[PW6B95-D3(BJ)//ωB97X-D3(BJ)] the reactant complex of the gas-phase ligand exchange MoI4 + SiH3N(CH3)2 → Mo(N(CH3)2)I3 + SiH3I, triplet (remark: not checked against measurements): enthalpy change from the free reactants at 298 K = -56.6 kJ/mol
[r²SCAN] magnesium at the Σ9 (114)[1-10] symmetric tilt grain boundary in fcc copper, substituting for Cu on the boundary plane, one solute atom per 1.08 nm² (remark: this method missed its lab check): E_seg vs. substitutional solute in bulk Cu (E_seg < 0: segregation favored) = 0.00 eV